First-principles data

compound; space group; system; method; ΔHf [eV per atom]
YVW2O8 (yttrium vanadium tungsten oxide); #13; -; r2SCAN+U; -2.60
Sc36CP12S24; #25; non-spin-polarized; DFT-r2SCAN; -1.95
Ti-Nb compound Ti5Nb3; #25; -; DFT-r2SCAN; 0.05
Sc2MoO6 (scandium molybdenum oxide); #136; -; DFT-r2SCAN; -3.06
V5C2 (vanadium carbide); #2; non-spin-polarized; DFT-r2SCAN; -0.44
Lu2In; P63/mmc; -; DFT-r2SCAN; -0.41
Ba2Cu3VS6 (barium copper vanadium sulfide); #15; -; HSEsol; -1.24
MgInF5 (magnesium indium fluoride); #15; -; DFT-r2SCAN; -3.23